r2SCAN+rVV10 predicts that Bi3IBr in C2/m has an electron effective mass of 0.25 m0.
r2SCAN+rVV10 predicts that NbSe2Br2 in C2/m has an electron effective mass of 0.87 m0.
DFT-r2SCAN predicts that NaMn2AuP2 in I4mm has an electron effective mass of 0.95 m0.
DFT-r2SCAN gives RbAgTe in P4/nmm an electron effective mass of 0.19 m0.
r2SCAN+rVV10 predicts that Cs2Sn2O3 in P2_1, no. 4 has an electron effective mass of 0.73 m0.
DFT-r2SCAN gives Ca2MnCdSb2F2 in P-4m2, no. 115 an electron effective mass of 1.12 m0.
r2SCAN+rVV10 gives Sr2GaNbO6 in R-3, no. 148 an electron effective mass of 2.05 m0.
DFT-r2SCAN gives In2O2(CO3) in P1, no. 1 an electron effective mass of 0.36 m0.
DFT-r2SCAN gives RbLi3O2 in C2/m an electron effective mass of 0.62 m0.
r2SCAN+rVV10 predicts that Ca3BiBr3 in Pm-3m has an electron effective mass of 0.53 m0.
DFT-r2SCAN predicts that spinel CdAl2O4 has an electron effective mass of 0.35 m0.
DFT-r2SCAN gives Zn3GeP2S2 in Pmc21 an electron effective mass of 0.29 m0.
DFT-r2SCAN gives NaP in P2_12_12_1, no. 19 an electron effective mass of 0.50 m0.
DFT-r2SCAN predicts that ordered CdSe0.5S0.5 in Pmc2_1, no. 26 has an electron effective mass of 0.14 m0.
In the lab, SnO2 (P42/mnm) shows an electron mass of 0.3 m_e (density-of-states). r2SCAN+rVV10 predicts that rutile SnO2 in P42/mnm has an electron effective mass of 0.22 m0.
DFT-r2SCAN gives InGaO3 in Pna2_1, no. 33 an electron effective mass of 0.23 m0.
r2SCAN+rVV10 gives Ag3TeSe3Cl in R3m, no. 160 an electron effective mass of 0.50 m0.
DFT-r2SCAN gives Mg2RuH6 in Fm-3m, no. 225 an electron effective mass of 0.69 m0.
DFT-r2SCAN predicts that scheelite-type PbThV2O8 in I-4, no. 82 has an electron effective mass of 3.57 m0.
r2SCAN+rVV10 predicts that Cs2PbHgBr6 in Fm-3m, no. 225 has an electron effective mass of 0.24 m0.
DFT-r2SCAN predicts that Ag3CuS2 in Pmmn, no. 59 has an electron effective mass of 0.51 m0.
DFT-r2SCAN predicts that Tl2Ba2O5 in Pnma, no. 62 has an electron effective mass of 1.06 m0.
r2SCAN+rVV10 gives LiMnBi in P4/nmm, no. 129 an electron effective mass of 1.40 m0.
DFT-r2SCAN predicts that SrCoO2 in Fmmm, no. 69 has an electron effective mass of 1.18 m0.
r2SCAN+rVV10 gives LuI2Br in P-1, no. 2 an electron effective mass of 1.44 m0.
r2SCAN+rVV10 predicts that GeSb2Se4 in R-3m, no. 166 has an electron effective mass of 0.19 m0.
r2SCAN+rVV10 gives Cd(OH)Br in P63mc an electron effective mass of 0.28 m0.
DFT-r2SCAN gives Tl2HgSiS4 in I-42m, no. 121 an electron effective mass of 0.44 m0.
DFT-r2SCAN predicts that BaGa4As4O13 in I-4, no. 82 has an electron effective mass of 1.22 m0.
DFT-r2SCAN predicts that SrGeN2 in I-42d has an electron effective mass of 0.31 m0.
DFT-r2SCAN gives LiCa3Cu2As3 in Amm2, no. 38 an electron effective mass of 0.19 m0.
DFT-r2SCAN predicts that ordered Ba0.5Sr0.5In2P2 in P-3m1, no. 164 has an electron effective mass of 0.47 m0.